First-principles data

[ωB97M-V/SMD//B3LYP-D4 with no outer waters] aqueous-phase [Zr(C₇H₅O₃)(OH)₃(H₂O)₂], distorted octahedral, singlet, ligand bound by 1 carboxyl O, protonated at phenolic O; ligand, in any protonation state: salicylate: highest occupied orbital eigenvalue εH = -8.713 eV, orbital energy of the possibly diffuse LUMO = 0.492 eV, gas-to-solution transfer energy (continuum solvent model) = -144.2 kJ/mol, magnitude of the dipole moment = 8.78 D
[ωB97M-V/SMD//B3LYP-D4 with no outer waters] aqueous [Ge(HPO4)(H2PO4)(OH)3(H2O)]²⁻, octahedral, singlet, ligand bound by 2 phosphoryl O, protonated at phosphoryl O ×3; ligand, in any protonation state: phosphate: highest occupied orbital eigenvalue εH = -10.107 eV, orbital energy of the possibly diffuse LUMO = 0.719 eV, gas-to-solution transfer energy (continuum solvent model) = -809.0 kJ/mol, total dipole moment (COM origin) = 15.95 D
[ωB97M-V/SMD//B3LYP-D4 with no outer waters] aqueous [WO2(C2H3O2)2(OH)(H2O)]⁻, distorted octahedral, singlet, ligand bound by 2 carboxyl O; ligand, in any protonation state: acetate: highest occupied orbital eigenvalue εH = -10.198 eV, orbital energy of the possibly diffuse LUMO = 0.740 eV, gas-to-solution transfer energy (continuum solvent model) = -308.5 kJ/mol, total dipole moment (COM origin) = 13.29 D
[ωB97M-V/SMD//B3LYP-D4 with no outer waters] aqueous [Sn(HPO₄)(OH)₃(H₂O)₂]⁻ ion, octahedral, singlet, ligand bound by 1 phosphoryl O, protonated at phosphoryl O; ligand, in any protonation state: phosphate: highest occupied orbital eigenvalue εH = -10.077 eV, orbital energy of the possibly diffuse LUMO = 0.356 eV, gas-to-solution transfer energy (continuum solvent model) = -330.1 kJ/mol, total dipole moment (COM origin) = 6.82 D
[ωB97M-V/SMD//B3LYP-D4 with no outer waters] aqueous [Y(C₂H₃O₂)(OH)(H₂O)₅]⁺ ion, distorted dodecahedral, singlet, ligand bound by 2 carboxyl O; ligand, in any protonation state: acetate: highest occupied orbital eigenvalue εH = -10.342 eV, orbital energy of the possibly diffuse LUMO = 0.439 eV, gas-to-solution transfer energy (continuum solvent model) = -385.0 kJ/mol, total dipole moment (COM origin) = 6.62 D
[ωB97M-V/SMD//B3LYP-D4 with no outer waters] aqueous [Pd(C2H4NO2)(OH)(H2O)], square planar, singlet, ligand bound by 1 amine N and 1 carboxyl O; ligand, in any protonation state: glycinate: highest occupied orbital eigenvalue εH = -9.287 eV, orbital energy of the possibly diffuse LUMO = 0.450 eV, gas-to-solution transfer energy (continuum solvent model) = -150.6 kJ/mol, magnitude of the dipole moment = 7.34 D
[ωB97M-V/SMD//B3LYP-D4 with no outer waters] aqueous [Bi(C2HO4)(H2O)6]²⁺, dodecahedral, singlet, ligand bound by 2 carboxyl O, protonated at carboxyl O; ligand, in any protonation state: oxalate: highest occupied orbital eigenvalue εH = -10.598 eV, orbital energy of the possibly diffuse LUMO = 0.181 eV, gas-to-solution transfer energy (continuum solvent model) = -960.8 kJ/mol, total dipole moment (COM origin) = 17.07 D
[ωB97M-V/SMD//B3LYP-D4 with no outer waters] aqueous-phase [AgBr(H₂O)₂], distorted T-shaped, singlet: highest occupied orbital eigenvalue εH = -9.109 eV, orbital energy of the possibly diffuse LUMO = 0.406 eV, gas-to-solution transfer energy (continuum solvent model) = -109.2 kJ/mol, magnitude of the dipole moment = 11.90 D
[ωB97M-V/SMD//B3LYP-D4 with no outer waters] Ni(C₁₀H₁₂N₂O₈)(OH)³⁻ ion in water solution, octahedral, triplet, ligand bound by 2 amine N and 3 carboxyl O; ligand, in any protonation state: ethylenediaminetetraacetate: highest occupied orbital eigenvalue εH = -8.276 eV, orbital energy of the possibly diffuse LUMO = 0.988 eV, gas-to-solution transfer energy (continuum solvent model) = -1494.5 kJ/mol, total dipole moment (COM origin) = 15.55 D
[ωB97M-V/SMD//B3LYP-D4 with no outer waters] aqueous-phase [Bi(C₂H₅O₇P₂)(H₂O)₄], roughly pentagonal bipyramidal, singlet, ligand bound by 1 alcohol O and 2 phosphoryl O, protonated at phosphoryl O ×2; ligand, in any protonation state: 1-hydroxyethane-1,1-diphosphonate: highest occupied orbital eigenvalue εH = -9.335 eV, orbital energy of the possibly diffuse LUMO = 0.635 eV, gas-to-solution transfer energy (continuum solvent model) = -256.6 kJ/mol, magnitude of the dipole moment = 23.10 D
[ωB97M-V/SMD//B3LYP-D4 with no outer waters] aqueous-phase [Fe(H₃SiO₄)(OH)(H₂O)₄], octahedral, quintet, ligand bound by 1 O, protonated at O ×3; ligand, in any protonation state: silicate: highest occupied orbital eigenvalue εH = -8.014 eV, orbital energy of the possibly diffuse LUMO = 0.481 eV, gas-to-solution transfer energy (continuum solvent model) = -225.3 kJ/mol, magnitude of the dipole moment = 16.22 D
[ωB97M-V/SMD//B3LYP-D4 with no outer waters] aqueous-phase [Pt(C₃H₄N₂)(OH)₄(H₂O)], octahedral, singlet, ligand bound by 1 ring N, protonated at ring N; ligand, in any protonation state: pyrazole: highest occupied orbital eigenvalue εH = -9.660 eV, orbital energy of the possibly diffuse LUMO = 0.384 eV, gas-to-solution transfer energy (continuum solvent model) = -127.7 kJ/mol, magnitude of the dipole moment = 7.86 D